At the r2SCAN+rVV10 level, one Ar atom in GeO₂ in non-crystalline form (at one cell's bottleneck, in a ring of 7 Ge and 7 O atoms, centred 1.51 Å from the nearest atom of the undisturbed glass, closest contact Ar to O 2.69 Å) (remark: not checked against measurements; a learned potential made the glass) shows a barrier to permeation (highest point of the easiest path through the glass, relative to the free gas) of 1.61 eV, a barrier to diffusion (highest point of the easiest path through the glass, relative to the lowest site) of 1.91 eV and a zero-point correction to the barrier to permeation of 0.02 eV.

According to r2SCAN+rVV10, polar orthorhombic (Pca21) Hf₀.₅Zr₀.₅O₂ with Sr on 6.25% of the cation sites and W on 6.25% of the cation sites (stress-free, one quasi-random Hf14Zr14Sr2W2O64 cell) has an effective coordination number of Sr of 6.8, a mean bond length of Sr of 2.389 Å, an effective coordination number of Hf of 6.6, a mean bond length of Hf of 2.129 Å, an effective coordination number of Zr of 6.6 and a mean bond length of Zr of 2.143 Å.

At the rev-vdW-DF2 level, atomic H adsorbed on Ru(10-15) precovered with 1.2 cymene per nm² (1.69 nm² cell, cymene: p-cymene) (remark: this method missed its lab check on clean surfaces) shows a formation energy (against H2(g)) of -0.93 eV.

At the r2SCAN with half a core hole level, an O atom (neighbours Ga at 1.93 Å (which has 4 O), Zn at 1.94 Å (4 O), Ga at 2.00 Å (3 O), Zn at 2.07 Å (4 O); 1.7 Å from the defect) at an O vacancy (charge 0; the missing O was bonded to 2 Ga and 1 Zn; nearest metals Ga at 1.4 Å, Zn at 1.8 Å, Ga at 2.0 Å, Zn at 3.1 Å and Zn at 3.2 Å) in amorphous Ga-Zn oxide (Ga:Zn = 1:1) (1 eV broadening, energy scale calibrated to ZnO's measured peak) (remark: such values missed their lab check; a learned potential made the glass) shows an onset of the O K-edge absorption (where the cross-section reaches 0.25 Mb) of 532.41 eV, a centroid of the O K-edge absorption (over 528 to 548 eV) of 539.30 eV, a peak energy of the O K-edge absorption (1st of 4 peaks) of 533.9 eV, a peak energy of the O K-edge absorption (2nd of 4 peaks) of 536.5 eV, a peak energy of the O K-edge absorption (3rd of 4 peaks) of 539.5 eV and a peak energy of the O K-edge absorption (4th of 4 peaks) of 541.8 eV.

According to rev-vdW-DF2, outward diffusion of F at the Si-terminated tetragonal MoSi2(112) surface (1.2 F atoms/nm², from its most stable site 2.15 to 4.3 Å deep to that up to 2.15 Å deep) (remark: not checked against measurements; not the effective barrier, as the route passes a lower minimum that would trap the atom) has an energy of the saddle point relative to the starting site (without zero-point energy) of 0.82 eV.

At the DFT-LDA level, perovskite SrTiO3 with 3 Nd for Sr and 3 Al for Ti in 8 formula units (one quasi-random cell, stress-free, space group P1, pseudocubic axes a ≤ b ≤ c) (remark: the same calculation in r2SCAN+rVV10 missed its lab check; the cell is polar, so this may be a frozen ferroelectric's response; omits the quantum motion that keeps real SrTiO3 non-polar) shows a soft-mode frequency along a of 136 cm-1, a soft-mode frequency along b of 53 cm-1, a soft-mode frequency along c of 190 cm-1, a soft-mode share of the ionic permittivity along a of 0.25, a soft-mode share of the ionic permittivity along b of 0.10 and a soft-mode share of the ionic permittivity along c of 0.13.

At the RPBE on r2SCAN geometries level, Cr diffusing by the vacancy mechanism in orthorhombic titanium disilicide (space group Cmcm) (on Ti's site, paired with a vacancy of Ti, axes a < c < b) shows a magnetic moment of Cr (in the lowest state) of 1.22 μB.

At the RPBE ΔSCF on r2SCAN+rVV10 geometries level, a C atom (in a molecule with no bond to the surface; bonded to 2 H, C and Ga; one of 3 alike) of intact adsorbed GaEt3 on CoSi₂(111) (bare, Si-Co-Si termination) (coverage 0.91 per nm²) (remark: its lab check passed, but had no case like this; at best metastable, as a reacted form is lower; a charge-transfer final state, so the main line may lie higher) shows a core-level C 1s binding energy (from the Fermi level, calibrated to one measured line) of 282.34 eV.

At the DD-PBE0 on HSE06 geometries level, B on Al's site next to Mg on Al's site in wurtzite AlN (space group P63mc) (charge 0, spin 1/2, about Cs symmetry, nucleus: N with 4 Al at 1.88 to 1.89 Å, 2.9 Å from the atom with the most spin, mean of 2 alike) shows an isotropic ¹⁴N hyperfine coupling a of 3.61 MHz, an axial ¹⁴N hyperfine coupling b (A∥ = a + 2b) of 2.26 MHz, a quadrupole coupling eQVzz/h of ¹⁴N of -0.15 MHz and a net spin on the atom (in its Voronoi cell) of 0.038 electrons.

At the rev-vdW-DF2 level, atomic Si adsorbed on Mo(110) precovered with 11.4 Si per nm² (1.75 nm² cell) shows a shortest bond from adsorbate Si to surface Si of 2.43 Å and a shortest bond from adsorbate Si to surface Mo of 2.67 Å.

According to r2SCAN+rVV10, a short-circuited SrRuO₃/PbTiO₃/SrRuO₃ (001) capacitor with a tetragonal P4mm film and RuO₂-terminated electrodes (17 cation planes thick, ending in PbO, cubic perovskite SrRuO3 strained to fit the film, abrupt single-domain model, with Ca in place of all the outermost cations at its top interface, polarized away from the top interface, at the interface that the polarization points toward) (remark: not checked against measurements) has a distance from the film's outermost cations to the electrode's first plane of 1.74 Å, a buckling of the electrode's first plane of 0.11 Å, a Bader charge of the nearer half of the electrode of -2.71 e/nm², a mean Bader charge of the film's outermost O of -1.17 e and a greatest height of the film's O beyond its outermost cations of -0.29 Å.

According to r2SCAN+rVV10, the reaction O-H* + SiMe3(NHSiMe3) → O-SiMe3* + SiMe3(NH2) (first ligand exchange) on hydroxylated monoclinic HfO2(-111), with 2.3 terminal OH and 2.3 bridging OH per nm² (1.31 nm² cell) (remark: not checked against measurements; a more strongly bound state lies off this path) has an adsorption energy before reaction (negative if bound) of -1.16 eV.

At the r2SCAN ΔSCF level, an In atom (neighbours O at 2.08, 2.11, 2.14, 2.29, 2.38 and 2.53 Å; nearest metal In at 3.15 Å; 2.24 Å from the defect) at an O vacancy (charge +2; the missing O was bonded to 3 In; nearest metals In at 2.0 Å, In at 2.0 Å, In at 2.2 Å, In at 3.4 Å and In at 3.4 Å) in amorphous oxide of In and Zn in the atomic ratio 2:1 (remark: not checked against measurements; a learned potential made the glass; without the cell's charged background, about 0.2 eV higher per unit of positive charge) shows a core-level In 3d binding-energy shift (relative to its element's mean in the defect-free film) of -0.13 eV.

According to PBEsol ΔSCF on r2SCAN+rVV10 geometries, an N atom (in C6H18N3Ti; bonded to 2 C and Ti, and to Ir of the surface; one of 2 alike) of the adsorbed product of the step Ti(NMe2)4 → Ti(NMe2)3* + NMe2* on bare (111)-oriented iridium surface (coverage 0.98 per nm²) (remark: its lab check passed, but had no case like this; the product may have lower forms) has a core-level N 1s binding energy (from the Fermi level, calibrated to one measured line) of 398.76 eV.

According to HSE06 hybrid DFT, wurtzite ZnS with Cd on 33.3% of the cation sites (stress-free, one quasi-random Zn32Cd16S48 cell, single domain) (remark: not checked against measurements) has an elastic constant C11 of 107 GPa, an elastic constant C12 of 53 GPa, an elastic constant C13 of 43 GPa, an elastic constant C33 of 122 GPa and an elastic constant C44 of 24 GPa.

At the ωB97M-V//r2SCAN+rVV10 level, the ligand transfer Cl* + Al(CH3)3 → CH3* + AlCl(CH3)2, which hands CH3 to a top Ga atom (originally bonded to 3 N and 2 Cl) on GaN(0001) with 75 % Cl coverage relative to top-layer Ga (1.05 nm² cell) (remark: not checked against measurements; the polar slab has an unscreened field) shows an adsorption energy before reaction (negative if bound) of -0.75 eV and a reaction energy (from the separated reactants to the adsorbed products, before desorption) of -1.17 eV.